Q: What does r²SCAN+rVV10 give for initially bare β-Si3N4(10-10), after adsorbing 0.8 HF per nm² (1.32 nm² cell) (remark: a rebuilt layer, which a real surface needn't reach)?
A: The initial mean Bader charge of surface Si later bonded to 1 added F is 3.12 e, the average Bader charge on surface Si atoms with 1 added F, after surface modification is 3.27 e, the ⟨d(Si–N)⟩ of the intact back bonds before modification for surface Si bonded to 1 of the added F atoms is 1.644 Å and the mean bond distance from surface Si carrying 1 added F to its back-bonded N neighbors, intact bonds, after modification is 1.716 Å.

Q: What does ωB97X-D3(BJ) give for gaseous Te(iPr)Cl⁻ (doublet, anion of: chloro(isopropyl)tellurium)?
A: The zero-point energy E_ZP is 2.573 eV.

Task: estimate the ωB97M(2)//PBE0-D3(BJ) result for the gas-phase reaction Co(acac)(CO)2 → Co(CO)2 + acac (acac: acetylacetonato) (remark: not checked against measurements; far from the other functionals; a ground state's spin is unsure).
Answer: bond-breaking enthalpy at 298 K 312.1 kJ/mol

Task: estimate the r²SCAN+rVV10 on rescaled PBEsol geometries result for the close-packed A-step edge (square microfacet) on the (111) face of NiSi2 (nickel disilicide) (CaF2-type, unreconstructed vicinal (113), 5.5 Å wide terraces terminated by a complete Si-Ni-Si trilayer, stoichiometric monolayer-high step, lowest-energy edge (PBEsol, midpoint of the chemical potential range), least coordinated atom Si (CN = 5)) (remark: this method missed its lab check).
Answer: ledge formation energy per edge repeat unit 644 meV and E_step per unit length 169.3 meV/Å

Task: estimate the r2SCAN result for the Σ3 (7 7 -11)/(-5 -5 13)[1-10] asymmetric tilt grain boundary in fcc Rh.
Answer: minimum Rh-Rh distance 2.56 Å

Q: What does r2SCAN give for Ti at the Cu(111)/TaN(0001) coincidence interface with Ta-terminated WC-type TaN (substitutional at the most loosely packed Cu site, 0.66 nm² per solute, 4:3 supercell matching, rotation 30°, in-plane strain in TaN of -0.6% and -0.6%) (remark: not checked against measurements; an idealized interface, with no sites tried inside the TaN)?
A: The ΔE_seg (bulk Cu substitutional reference, negative = exothermic segregation) is -0.35 eV.

Q: What does PBEsol on rescaled r²SCAN geometries give for F migration by the interstitial mechanism in Cu [Fm-3m] (remark: not checked against measurements)?
A: The migration energy for three-dimensional diffusion excluding zero-point energy is 0.21 eV and the 3D diffusion barrier with r2SCAN zero-point correction is 0.20 eV.

Q: What does ωB97X-D3(BJ) give for the pre-reactive complex of the abstraction GaF3 + CH3 → GaF2 + CH3F in the gas phase (multiplicity: doublet)?
A: The molar entropy at 298 K and 1 bar referenced to the isolated reactants is -119.0 J/(mol K), the bond length d_Ga–C of the additional bond between the two reacting species is 2.33 Å, the Mayer bond order of the additional Ga–C bond between the two reactants is 0.41, the q_Hirshfeld (first reactant fragment) is -0.24 e and the integrated spin density on the atoms of reactant 1 is 0.23.

Q: What does r²SCAN+rVV10 give for a free-standing (011) film of 5 cation layers cut from non-polar orthorhombic (Pbcn) ZrO2 (indexed on a 5.0 × 5.6 × 5.2 Å cell, bare) (remark: not checked against measurements; the Pbcn crystal isn't quite a minimum; it may have no barrier to the lower form; only metastable)?
A: The mean cation q_Bader (cation layer 1 from the surface, two-face average) is 2.57 e, the mean cation q_Bader (cation layer 2 from the surface, two-face average) is 2.65 e and the mean cation q_Bader (cation layer 3 from the surface, two-face average) is 2.68 e.

Q: What does HSE06 on r²SCAN+rVV10 geometries give for wurtzite Al0.75Sc0.25N with Y on 8.33% of the cation sites ((0001) film at -1% biaxial strain, one quasi-random Al32Sc12Y4N48 cell, uniform polarization reversal through the layered hexagonal structure) (remark: not checked against measurements)?
A: The transition-state energy for polarization switching, relative to the initial polar state is 338.0 meV per formula unit.

Q: What does scalar-relativistic MP2 give for an isolated neutral He–Li atom pair (lowest-lying state found, central collision (b = 0), energy in the centre-of-mass frame) (remark: not checked against measurements)?
A: The distance of closest approach at 1000 eV is 0.0641 Å.

Q: What does r²SCAN+rVV10 give for the removal of one surface atom as AlF3(g) on hydroxylated α-Al2O3(0001) with 15.3 bridging OH/nm², after adsorption of 2.9 HF/nm² (1.37 nm² supercell) (remark: not checked against measurements; a rebuilt layer, which a real surface needn't reach; an upper bound)?
A: The removal energy of the most easily removed site found, with surface species providing any ligands is 8.17 eV.

Q: What does PBEsol + Boltzmann transport give for fcc Al(100) with 15.7 O atoms per nm², deposited at random and annealed (mean of 2 samples, 128 Å² surface cell) (remark: the same calculation in r2SCAN missed its lab check)?
A: The complement of the specularity parameter, 1 - p (0 for specular scattering) is 0.611 and the slope of film resistivity versus inverse thickness per surface, thick-film limit is 6.47 μΩ cm nm.

Q: What does harmonic transition-state theory on rev-vdW-DF2 give for the reaction Ru(chd)(CO)2* → Ru(chd)(CO)* + CO* on Ru(10-11) (chd: 1,3-cyclohexadiene) (remark: this method missed its lab check on barriers; no saddle was found on the path)?
A: The decadic logarithm of the forward rate coefficient in s⁻¹ at 200 °C is 11.9, the decadic logarithm of the forward rate coefficient in s⁻¹ at 300 °C is 12.4, the decadic logarithm of the forward rate coefficient in s⁻¹ at 400 °C is 12.7 and the log10 of the reverse reaction rate per site in s⁻¹ at unit coverages and 300 °C is 5.7.

Q: What does HSE06 give for an O atom (bonded to 1 Al at 1.90 Å and 2 In at 2.00 to 2.10 Å; 2.8 Å from the defect's centre; 0.6 Å into the amorphous In3GaZn2O8 from the interface) at an O vacancy with added F (charge +1; 2.6 Å into the amorphous In3GaZn2O8 from the interface) in a stack of amorphous In3GaZn2O8 capped with amorphous Al2O3 (remark: one small model of the interface)?
A: The IAO-derived net atomic charge q(O) in the ground state is -0.84 e.

Q: What does PBEsol + Landauer transport give for the asymmetric 61.9° grain boundary (1 -5 5)/(-7 -1 1) (Σ17) in fluorite CoSi2 (remark: the same calculation in r2SCAN missed its lab check on pure metals' clean boundaries; may depend on the cell's size; a form of nearly equal energy has another resistance; may not be converged)?
A: The area-normalized resistance is 2.86 fΩ m², the average probability that an electron coming from the (1 -5 5) grain is reflected is 69.8 %, the average probability that an electron coming from the (-7 -1 1) grain is reflected is 69.6 % and the Landauer G/A is 0.2437 ×10¹⁵ S/m².

Task: estimate the PBEsol result for AlN [P63mc] (wurtzite structure, in biaxial tension in (0001), equal strains in the plane, free along its normal).
Answer: mean in-plane true stress σ_∥ (biaxial ε = 7%) 21.3 GPa

Task: estimate the PBEsol result for a TiN(001)/amorphous ZrO2/TiN(001) MIM structure (interface no. 1) (remark: one small model of the interface; the same calculation in HSE06 failed its lab check on electron barriers).
Answer: hole Schottky barrier height at the metal/oxide interface 2.83 eV

Q: What does PBEsol give for C impurity at the coincidence-matched Ir(111)/Ta(110) (bcc) heterointerface (one solute per 0.77 nm² of interface, lattice-matched at 6:5 surface cells with a 19.5° twist, mismatch strain of 0.8% and -1.3% taken up by Ta) (remark: the same calculation in r2SCAN missed its lab check; an idealized interface, with no sites tried inside the Ta; the conductor would break within itself first)?
A: The ΔW_sep per solute atom (Rice-Wang), solute on the Ta fracture surface, negative for embrittlement is -1.09 eV.

Task: estimate the scalar-relativistic ωB97M-V result for an isolated neutral Sr–Te atom pair (lowest-lying state found, central collision (b = 0), energy in the centre-of-mass frame) (remark: not checked against measurements).
Answer: distance of closest approach at 1 eV 2.197 Å, distance of closest approach at 3 eV 2.092 Å, distance of closest approach at 10 eV 1.874 Å, distance of closest approach at 30 eV 1.583 Å, distance of closest approach at 100 eV 1.248 Å and distance of closest approach at 300 eV 0.956 Å

Task: estimate the LAK on r²SCAN geometries result for a Zn atom (neighbours O at 1.95, 1.97, 1.99 and 2.05 Å; nearest metal Zn at 3.03 Å; 4.53 Å from the defect) at an O vacancy (charge +1; the missing O was bonded to 2 Ga and 2 Zn; nearest metals Ga at 1.8 Å, Zn at 1.9 Å, Ga at 2.4 Å, Zn at 2.4 Å and Ga at 3.5 Å) in amorphous In-Ga-Zn oxide (In:Ga:Zn = 1:3:6) (remark: not checked against measurements; a learned potential made the glass; the isotropic part lacks core polarization; this form is never the stable one in HSE06).
Answer: isotropic ⁶⁷Zn hyperfine coupling constant 6.4 MHz, principal ⁶⁷Zn HFCC (smallest in magnitude) 5.7 MHz, intermediate-magnitude principal value of the ⁶⁷Zn hyperfine tensor 6.2 MHz and ⁶⁷Zn hyperfine principal value (largest in magnitude) 7.3 MHz

Task: estimate the PBEsol ΔSCF on r²SCAN+rVV10 geometries result for a surface O atom (bonded to Si, and to O of the adsorbate; accepting an H bond from O; 2.0 Å below the adsorbate-free surface's top heavy atom) beside adsorbed atomic O on amorphous SiO2 with a surface OH density of 4.1 nm⁻² (adsorbate coverage of 0.69 per nm²) (remark: its lab check passed, but had no case like this; one small patch, and a learned potential made the glass; the surface is metastable, as it has a lower form; a bond of the surface opens; less sure, as electrons probably drifted into a level that the hole pulls down).
Answer: O 1s binding energy (referenced to the vacuum level of the adsorbate-free surface, calibrated to one measured line) 539.41 eV and O 1s binding energy shift relative to the substrate peak 1.25 eV

Q: What does LAK on r²SCAN geometries give for an In atom (neighbours O at 2.05, 2.10, 2.11, 2.25, 2.33 and 2.64 Å; nearest metal Zn at 3.12 Å; 3.57 Å from the defect) at interstitial H (charge 0; as H on metal; nearest metals Zn at 1.7 Å, Zn at 2.7 Å, Zn at 2.8 Å, Ga at 2.9 Å and Zn at 3.0 Å) in amorphous form of InGaZnO4 (remark: a learned potential made the glass; the isotropic part lacks core polarization; this form is never the stable one in HSE06)?
A: The isotropic hyperfine interaction with the indium-115 nucleus is -27.6 MHz, the principal value of A(¹¹⁵In) with the smallest magnitude is -27.4 MHz, the ¹¹⁵In hyperfine interaction along the principal axis of second-strongest coupling is -27.5 MHz and the ¹¹⁵In HFCC (largest-magnitude principal component) is -28.0 MHz.

Q: What does detailed balance with unit sticking on rev-vdW-DF2 give for C2H6 adsorbed on Si-terminated hexagonal MoSi2(10-11) (remark: this method missed its lab check on binding energies)?
A: The common logarithm of the desorption rate coefficient k_des in s⁻¹ at 200 °C is 11.6, the common logarithm of the desorption rate coefficient k_des in s⁻¹ at 300 °C is 11.9 and the common logarithm of the desorption rate coefficient k_des in s⁻¹ at 400 °C is 12.1.